DFT results

DFT-PBEsol gives the neutral V_Zr defect in Hf9 Zr1 [P-6m2, no. 187] (calculated in a cell of 40 atoms) an average outward breathing displacement of the defect's nearest neighbours of -0.031 Å and a maximum displacement of a host atom from its unrelaxed position of 0.126 Å.